Calculated properties

rev-vdW-DF2 run on (112̄0) trigonal Cu₃Al surface (No. 156), 6.6 Å thick finished: N(E) within ~0.2 eV of EF = 0.243 states/eV per atom